| compound | space group | theory | result |
|---|---|---|---|
| C3H4N6O | P21/c | r2SCAN+rVV10 | electron DOS effective mass 4.6 m_0; Nc at 300 K 2.5e+20 per cm³; ΔE to next CB 0.00 eV; mdh* 33 m_0; hole effective density of states (Nv) at 300 K 4.7e+21 per cm³; splitting of the top two valence bands 0.00 eV |
| monoclinic C₅H₅N₆NaO | P2₁/c | r2SCAN+rVV10 | electron DOS effective mass 7.6 m_0; Nc at 300 K 5.3e+20 per cm³; ΔE to next CB 0.00 eV; effective mass of holes 4.8 m_0; mdh* 6.8 m_0; hole effective density of states (Nv) at 300 K 4.4e+20 per cm³ |
| tetragonal As₄Ca₈H₂O | I4/mmm | r²SCAN | electron DOS effective mass 1.5 m_0; Nc at 300 K 4.7e+19 per cm³; ΔE to next CB 0.00 eV; effective mass of holes 0.68 m_0; mdh* 1.4 m_0; hole effective density of states (Nv) at 300 K 4e+19 per cm³ |
| C12H8N4S | C2/c | r2SCAN+rVV10 | electron DOS effective mass 7.7 m_0; Nc at 300 K 5.3e+20 per cm³; ΔE to next CB 0.15 eV; effective mass of holes 5.6 m_0; mdh* 6.8 m_0; hole effective density of states (Nv) at 300 K 4.4e+20 per cm³ |
| rhombohedral Ba₄Ir₃O₁₂Ta | R3̄m | r²SCAN | electron DOS effective mass 0.99 m_0; Nc at 300 K 2.5e+19 per cm³; ΔE to next CB 1.94 eV; effective mass of holes 2.4 m_0; mdh* 4.7 m_0; hole effective density of states (Nv) at 300 K 2.6e+20 per cm³ |
| Ag2CmO4 | C2/c | r²SCAN | electron DOS effective mass 0.83 m_0; Nc at 300 K 1.9e+19 per cm³; energy offset of the next same-spin conduction band 0.54 eV; ΔE from CBM to opposite-spin CBM 0.19 eV; effective mass of holes 3.5 m_0; mdh* 4.8 m_0 |
| trigonal AgCl₆LiPt | P3̄1c | r²SCAN | electron DOS effective mass 6.6 m_0; Nc at 300 K 4.3e+20 per cm³; ΔE to next CB 0.00 eV; effective mass of holes 1.5 m_0; mdh* 3.4 m_0; hole effective density of states (Nv) at 300 K 1.6e+20 per cm³ |
| monoclinic NaS₂Sb | C2/m | r²SCAN | electron DOS effective mass 0.59 m_0; Nc at 300 K 1.1e+19 per cm³; ΔE to next CB 0.71 eV; effective mass of holes 0.16 m_0; mdh* 1.2 m_0; hole effective density of states (Nv) at 300 K 3.3e+19 per cm³ |
| orthorhombic Al₂Ba₅S₈ | Cmce | r2SCAN+rVV10 | electron DOS effective mass 0.95 m_0; Nc at 300 K 2.3e+19 per cm³; ΔE to next CB 0.18 eV; effective mass of holes 2.2 m_0; mdh* 3.2 m_0; hole effective density of states (Nv) at 300 K 1.4e+20 per cm³ |
| monoclinic C₃H₅N₅O | P2₁/c | r2SCAN+rVV10 | electron DOS effective mass 1.9 m_0; Nc at 300 K 6.4e+19 per cm³; ΔE to next CB 0.07 eV; effective mass of holes 2.3 m_0; mdh* 2.4 m_0; hole effective density of states (Nv) at 300 K 9.2e+19 per cm³ |
| rhombohedral CdF₆Tc | R3̄ | r²SCAN | electron DOS effective mass 4.4 m_0; Nc at 300 K 2.3e+20 per cm³; energy offset of the next same-spin conduction band 0.12 eV; ΔE from CBM to opposite-spin CBM 0.83 eV; effective mass of holes 8.9 m_0; mdh* 9.3 m_0 |
| NiSeO4·H2O | C2/c | r2SCAN+U | electron DOS effective mass 0.55 m_0; Nc at 300 K 1e+19 per cm³; energy offset of the next same-spin conduction band 0.37 eV; effective mass of holes 4.6 m_0; mdh* 5.4 m_0; hole effective density of states (Nv) at 300 K 3.1e+20 per cm³ |
| rhombohedral BiCaO₆Sc₂ | R3 | r²SCAN | electron DOS effective mass 11 m_0; Nc at 300 K 9.2e+20 per cm³; energy offset of the next same-spin conduction band 3.55 eV; effective mass of holes 9.4 m_0; mdh* 18 m_0; hole effective density of states (Nv) at 300 K 1.9e+21 per cm³ |
| CsFeSbCl6 | C2 | r2SCAN+U+rVV10 | electron DOS effective mass 11 m_0; Nc at 300 K 9e+20 per cm³; energy offset of the next same-spin conduction band 0.13 eV; ΔE from CBM to opposite-spin CBM 0.41 eV; effective mass of holes 4.1 m_0; mdh* 2.7 m_0 |
| monoclinic Cl₈InPaTl₂ | P2/m | r2SCAN+rVV10 | electron DOS effective mass 23 m_0; Nc at 300 K 2.7e+21 per cm³; ΔE to next CB 0.19 eV; effective mass of holes 2.0 m_0; hole effective mass parallel to the layers 3.4 m_0; mdh* 2.5 m_0 |
| monoclinic Cl₅GaU | C2/c | r2SCAN+U | electron DOS effective mass 18 m_0; Nc at 300 K 1.9e+21 per cm³; energy offset of the next same-spin conduction band 0.00 eV; ΔE from CBM to opposite-spin CBM 0.97 eV; effective mass of holes 3.8 m_0; mdh* 2.0 m_0 |
| triclinic C₁₂H₁₀BrCuN₆ | P1̄ | r2SCAN+rVV10 | electron DOS effective mass 2.7 m_0; Nc at 300 K 1.1e+20 per cm³; ΔE to next CB 0.17 eV; mdh* 16 m_0; hole effective density of states (Nv) at 300 K 1.6e+21 per cm³; splitting of the top two valence bands 0.10 eV |
| monoclinic Ac₂Cs₃S₆U | C2/m | r2SCAN+rVV10 | electron DOS effective mass 1.2 m_0; Nc at 300 K 3.1e+19 per cm³; energy offset of the next same-spin conduction band 0.00 eV; effective mass of holes 39 m_0; mdh* 13 m_0; hole effective density of states (Nv) at 300 K 1.2e+21 per cm³ |
| BaBeP2O7 | P-1 | r²SCAN | electron DOS effective mass 0.51 m_0; Nc at 300 K 9e+18 per cm³; ΔE to next CB 0.34 eV; effective mass of holes 8.0 m_0; mdh* 7.1 m_0; hole effective density of states (Nv) at 300 K 4.7e+20 per cm³ |
| rhombohedral AsBr₆Cu₂K | R3̄ | r2SCAN+rVV10 | electron DOS effective mass 2.1 m_0; Nc at 300 K 7.4e+19 per cm³; ΔE to next CB 0.35 eV; effective mass of holes 5.7 m_0; mdh* 14 m_0; hole effective density of states (Nv) at 300 K 1.3e+21 per cm³ |
| monoclinic CaCrFeLaO₆ | Pc | r2SCAN+U | electron DOS effective mass 12 m_0; Nc at 300 K 1e+21 per cm³; energy offset of the next same-spin conduction band 0.00 eV; effective mass of holes 4.7 m_0; mdh* 5.7 m_0; hole effective density of states (Nv) at 300 K 3.4e+20 per cm³ |
| rhombohedral MnO₆Ti₂Zn | R3 | r2SCAN+U | electron DOS effective mass 13 m_0; Nc at 300 K 1.2e+21 per cm³; energy offset of the next same-spin conduction band 0.01 eV; effective mass of holes 5.6 m_0; mdh* 6.5 m_0; hole effective density of states (Nv) at 300 K 4.2e+20 per cm³ |
| FrInP2S7 | C2 | r2SCAN+rVV10 | electron DOS effective mass 2.6 m_0; Nc at 300 K 1.1e+20 per cm³; ΔE to next CB 0.52 eV; effective mass of holes 1.7 m_0; mdh* 1.9 m_0; hole effective density of states (Nv) at 300 K 6.7e+19 per cm³ |
| monoclinic LaNa₃Se₆U₂ | C2/m | r2SCAN+rVV10 | electron DOS effective mass 0.60 m_0; Nc at 300 K 1.2e+19 per cm³; energy offset of the next same-spin conduction band 0.40 eV; ΔE from CBM to opposite-spin CBM 0.36 eV; effective mass of holes 2.5 m_0; mdh* 7.7 m_0 |